Computed values

Crystal & Symmetry & System & Theory & Result \\
\hline
Mg3Ta2TiOs6 & Cmmm & - & DFT (r2SCAN) & ΔH$_{f}$ -0.20 eV per atom \\
zinc zirconium germanide Zn$_{2}$ZrGe$_{2}$ & Cmcm & (110) facet, 11.2 Å thick & DFT (r2SCAN) & mean nearest-neighbour distance 2.626 angstrom; distance between the top and bottom atomic planes of the slab 10.88 angstrom; minimum distance between any two atoms 2.474 angstrom \\
K2Ti2O5 & C2/m & S substituting for O (next to 1 Ti), 1 in 20 & DFT (r2SCAN) & lattice constant a 11.36 angstrom; b 3.765 angstrom; unit cell dimension c 6.869 angstrom; mean separation between the doped site and its nearest neighbour (NN) 2.194 angstrom; change in average atomic volume 3.516 % \\
niobium molybdenum selenide NbMoSe$_{4}$ & - & neutral Mo-site vacancy (V$_{\mathrm{Mo}}$) in a sheet, simulation box of 36 atoms & DFT (PBEsol) & DOS within ~0.4 eV of E$_{F}$ 0.547 states/eV per atom \\
strontium lead telluride SrPbTe$_{2}$ & P-31m & - & DFT (r2SCAN) & Hill shear modulus 19.65 GPa; Hill Young's modulus E$_{H}$ 50.22 GPa; mixing energy relative to SrTe and PbTe in the P63/mmc structure 1.037 meV/atom; polycrystalline Poisson's ratio ν (Hill average) 0.278; polycrystalline longitudinal sound velocity 3.212 km/s; speed of sound (shear waves, polycrystal) 1.783 km/s \\
intermetallic Y$_{4}$ScAg$_{5}$ & P4/mmm & (110) facet, 7.4 Å thick & HSE03 & work function Φ 3.26 eV \\
intermetallic FeCo$_{2}$Pd$_{2}$Pt & Cm & - & SevenNet-l3i5 (machine-learned potential) & largest normal-mode wavenumber at the simulation cell's Brillouin-zone center 291.7 cm-1 \\
intermetallic VCu$_{2}$ & P6/mmm & - & DFT (r2SCAN) & cell volume per atom 11.9 A^3/atom \\